Simulation summary

LAK on r2SCAN geometries gives an O atom (bonded to 2 In, 1 Ga and 1 Zn; to 3 In and 1 Ga without the defect; 2.97 Å from the defect) at an O vacancy holding one H (charge +1; as H on metal; the missing O was bonded to 1 In, 2 Ga and 1 Zn; nearest metals Zn at 2.0 Å, Ga at 2.2 Å, In at 2.3 Å, Zn at 3.3 Å and Ga at 3.4 Å) in amorphous InGaZnO₄ (a-InGaZnO₄) (remark: such values missed their lab check; a learned potential made the glass; includes a lasting rearrangement of the glass) a C_Q(¹⁷O) of -3.96 MHz.